Calculated properties

compound & space group & case & theory & remark & result \\
\hline
CdSiAsP & Cc & O on P's site & r2SCAN with HSE06 band edges & - & (1+/1−) thermodynamic transition level above the valence band edge 1.20 eV; (1+/1−) thermodynamic transition level below the conduction band edge 0.61 eV \\
tetragonal Cu2AlBSe4 & I-4 & Al monovacancy (V_{Al}) & DFT-HSE06 & further charges may be stable & (1−/2−) thermodynamic transition level above the valence band edge 0.94 eV; (1−/2−) thermodynamic transition level below the conduction band edge 1.70 eV; (2−/3−) thermodynamic transition level above the valence band edge 1.46 eV; (2−/3−) thermodynamic transition level below the conduction band edge 1.17 eV \\
monoclinic KSi2P3 & C2/c & Dy on the K site (Dy_{K}), Wyckoff position 8f (0.17, 0.44, 0.43) & DFT-HSE06 & further charges may be stable; 4f levels left out & (2+/1+) thermodynamic transition level above the valence band edge 1.48 eV; (2+/1+) thermodynamic transition level below the conduction band edge 0.21 eV \\
AgZn2GaSe4 & I-42m & Sr on Ag's site & r2SCAN with HSE06 band edges & - & (1+/0) thermodynamic transition level above the valence band edge 1.82 eV; (1+/0) thermodynamic transition level below the conduction band edge 0.02 eV \\
tetragonal MgZnSe2 & I-42d & Ni on the Mg site (Ni_{Mg}) & DFT-HSE06 & - & (0/1−) thermodynamic transition level above the valence band edge 2.25 eV; (0/1−) thermodynamic transition level below the conduction band edge 0.81 eV \\
Ca2SnO4 & Pbam & Li on Ca's site & r2SCAN with HSE06 band edges & - & (0/1−) thermodynamic transition level above the valence band edge 1.25 eV; (0/1−) thermodynamic transition level below the conduction band edge 3.25 eV \\
monoclinic Na2BeSiO4 & P21/c & O monovacancy (V_{O}), 4e site (0.06, 0.24, 0.38) & DFT-HSE06 & further charges may be stable & (2+/1+) thermodynamic transition level above the valence band edge 2.94 eV; (2+/1+) thermodynamic transition level below the conduction band edge 3.59 eV; (1+/0) thermodynamic transition level above the valence band edge 3.01 eV; (1+/0) thermodynamic transition level below the conduction band edge 3.52 eV \\
Cu2InAlTe4 & I-42m & Cu on In's site & DFT-HSE06 & - & (1−/2−) thermodynamic transition level above the valence band edge 0.59 eV; (1−/2−) thermodynamic transition level below the conduction band edge 0.61 eV \\
monoclinic Sr2CaWO6 & - & Ni on the W site (Ni_{W}) & r2SCAN with HSE06 band edges & further charges may be stable & (1−/2−) thermodynamic transition level above the valence band edge 1.70 eV; (1−/2−) thermodynamic transition level below the conduction band edge 2.93 eV; (2−/3−) thermodynamic transition level above the valence band edge 3.76 eV; (2−/3−) thermodynamic transition level below the conduction band edge 0.87 eV; (3−/4−) thermodynamic transition level above the valence band edge 4.15 eV; (3−/4−) thermodynamic transition level below the conduction band edge 0.48 eV \\
tetragonal BeZnGe2As4 & I-4 & C on the As site (C_{As}) & DD-RSH-CAM & - & (0/1−) thermodynamic transition level above the valence band edge 0.03 eV; (0/1−) thermodynamic transition level below the conduction band edge 1.31 eV \\
ZnAl2O4 spinel & Fd-3m & H interstitial (H_{i}) & DFT-HSE06 & - & (1+/1−) thermodynamic transition level above the valence band edge 4.55 eV; (1+/1−) thermodynamic transition level below the conduction band edge 1.44 eV \\
fischesserite Ag3AuSe2 & - & H interstitial (H_{i}) & DD-RSH-CAM & - & (1+/0) thermodynamic transition level above the valence band edge 0.94 eV; (1+/0) thermodynamic transition level below the conduction band edge 0.00 eV \\
Y4Zr3O12 & P-1 & N on O's site, site 2i at 0.17 0.43 0.57 & r2SCAN with HSE06 band edges & - & (3+/2+) thermodynamic transition level above the valence band edge 1.42 eV; (3+/2+) thermodynamic transition level below the conduction band edge 4.41 eV \\
monoclinic Hf3SnO8 & P2 & Sb on the Sn site (Sb_{Sn}) & DFT-HSE06 & - & (1+/1−) thermodynamic transition level above the valence band edge 3.88 eV; (1+/1−) thermodynamic transition level below the conduction band edge 1.63 eV \\
SiO2 & I-42d & Al on Si's site & DFT-HSE06 & further charges may be stable & (0/1−) thermodynamic transition level above the valence band edge 1.61 eV; (0/1−) thermodynamic transition level below the conduction band edge 6.10 eV \\
4H-SiC & - & Si–F defect pair (Si_{C}–F_{i}) & DFT-HSE06 & - & (3+/1+) thermodynamic transition level above the valence band edge 0.61 eV; (3+/1+) thermodynamic transition level below the conduction band edge 2.53 eV; (1+/1−) thermodynamic transition level above the valence band edge 1.55 eV; (1+/1−) thermodynamic transition level below the conduction band edge 1.59 eV \\
orthorhombic Sr3SnAs4 & Pnma & S on the As site (S_{As}), 4c site (0.18, 0.25, 0.79) & DFT-HSE06 & further charges may be stable & (1+/0) thermodynamic transition level above the valence band edge 1.14 eV; (1+/0) thermodynamic transition level below the conduction band edge 0.01 eV \\
α-BaZn2As2 & Pnma & Ba monovacancy (V_{Ba}) & r2SCAN with HSE06 band edges & - & (0/1−) thermodynamic transition level above the valence band edge 0.01 eV; (0/1−) thermodynamic transition level below the conduction band edge 0.77 eV; (1−/2−) thermodynamic transition level above the valence band edge 0.04 eV; (1−/2−) thermodynamic transition level below the conduction band edge 0.74 eV \\
bismuthinite (Bi2S3) & Pnma & F on S's site, site 4c at 0.21 0.25 0.31 & DD-RSH-CAM & further charges may be stable & (1+/1−) thermodynamic transition level above the valence band edge 1.91 eV; (1+/1−) thermodynamic transition level below the conduction band edge 0.02 eV \\
trigonal BaMg2P2 & P-3m1 & H interstitial (H_{i}) & DD-RSH-CAM & - & (1+/1−) thermodynamic transition level above the valence band edge 1.24 eV; (1+/1−) thermodynamic transition level below the conduction band edge 0.75 eV \\
triclinic Y2MoO3(SeO3)3 & P-1 & Mo on the Y site (Mo_{Y}), Wyckoff position 2i (0.2, 0.18, 0.17) & DFT-HSE06 & - & (0/1−) thermodynamic transition level above the valence band edge 3.32 eV; (0/1−) thermodynamic transition level below the conduction band edge 0.86 eV; (1−/2−) thermodynamic transition level above the valence band edge 3.85 eV; (1−/2−) thermodynamic transition level below the conduction band edge 0.33 eV \\
o-HfO2 & Pca21 & Mg–Sc defect pair (Mg_{Hf}–Sc_{Hf}) & DFT-r2SCAN & - & (0/1−) thermodynamic transition level above the valence band edge 0.20 eV; (1−/3−) thermodynamic transition level above the valence band edge 0.81 eV \\
wolframite-type GaTaO4 & P2/c & Si on Ga's site & r2SCAN with HSE06 band edges & - & (1+/0) thermodynamic transition level above the valence band edge 4.49 eV; (1+/0) thermodynamic transition level below the conduction band edge 0.65 eV \\
zinc-blende GeSi & - & Hf on the Si site (Hf_{Si}) & r2SCAN with HSE06 band edges & - & (1+/0) thermodynamic transition level above the valence band edge 0.15 eV; (1+/0) thermodynamic transition level below the conduction band edge 0.94 eV \\
trigonal Sm2O2(CN2) & P-3m1 & O monovacancy (V_{O}) & DFT-HSE06 & further charges may be stable; 4f levels left out & (2+/1+) thermodynamic transition level above the valence band edge 2.64 eV; (2+/1+) thermodynamic transition level below the conduction band edge 2.41 eV; (1+/0) thermodynamic transition level above the valence band edge 3.56 eV; (1+/0) thermodynamic transition level below the conduction band edge 1.49 eV; (0/1−) thermodynamic transition level above the valence band edge 4.65 eV; (0/1−) thermodynamic transition level below the conduction band edge 0.40 eV \\
KScO2 & R-3m & C on O's site & r2SCAN with HSE06 band edges & further charges may be stable & (4+/0) thermodynamic transition level above the valence band edge 2.27 eV; (4+/0) thermodynamic transition level below the conduction band edge 3.10 eV; (0/1−) thermodynamic transition level above the valence band edge 3.25 eV; (0/1−) thermodynamic transition level below the conduction band edge 2.12 eV; (1−/2−) thermodynamic transition level above the valence band edge 3.85 eV; (1−/2−) thermodynamic transition level below the conduction band edge 1.51 eV \\
triclinic RbZn2(HPO4)(PO4) & P-1 & Rb monovacancy (V_{Rb}) & r2SCAN with HSE06 band edges & further charges may be stable & (0/1−) thermodynamic transition level above the valence band edge 1.63 eV; (0/1−) thermodynamic transition level below the conduction band edge 4.33 eV \\
hexagonal ZrS2 & P63mc & Cl on the S site (Cl_{S}), crystallographic site 2a located at 0, 0, 0.12 & r2SCAN+rVV10 with HSE06 band edges & - & (1+/0) thermodynamic transition level above the valence band edge 1.73 eV; (1+/0) thermodynamic transition level below the conduction band edge 0.05 eV \\
cubic BAs & F-43m & C on As's site next to interstitial H & DFT-r2SCAN & - & (0/1−) thermodynamic transition level above the valence band edge 0.85 eV \\
ZnSO4 & Pnma & C on O's site, site 8d at 0.12 0.07 0.33 & DD-RSH-CAM & By its imaginary polar vibration the perfect crystal would distort at 0 K, and these numbers are for the undistorted form & (2+/1+) thermodynamic transition level above the valence band edge 4.63 eV; (2+/1+) thermodynamic transition level below the conduction band edge 4.27 eV; (1+/0) thermodynamic transition level above the valence band edge 4.84 eV; (1+/0) thermodynamic transition level below the conduction band edge 4.06 eV; (0/2−) thermodynamic transition level above the valence band edge 5.49 eV; (0/2−) thermodynamic transition level below the conduction band edge 3.40 eV \\
Tc3Se4I & P21/c & F on I's site & DFT-HSE06 & - & (0/1−) thermodynamic transition level above the valence band edge 1.39 eV; (0/1−) thermodynamic transition level below the conduction band edge 0.05 eV \\
rhombohedral Cs2LiScCl6 & R-3m & Sc on the Li site (Sc_{Li}) & DD-RSH-CAM & further charges may be stable & (2+/1+) thermodynamic transition level above the valence band edge 4.78 eV; (2+/1+) thermodynamic transition level below the conduction band edge 3.00 eV; (1+/0) thermodynamic transition level above the valence band edge 6.46 eV; (1+/0) thermodynamic transition level below the conduction band edge 1.32 eV \\